Computed values

CaGa₂SiN₄ [No. 121] by DFT-r2SCAN → ΔE_hull 118 meV atom⁻¹, cohesive energy Ec 4.88 eV/atom, calculated density 4.68 g/cc